AlSb (space group F-43m), Te on Sb's site, charge +1, no free-carrier scattering, 1e20 defects/cm³ / PBEsol (partly with r2SCAN force constants) + T-matrix and Boltzmann transport (remark: the same calculation in r2SCAN missed its lab check on dopants that give free carriers) / lattice thermal conductivity at 300 K (with only the defect's mass change): 40.6 W/(m K)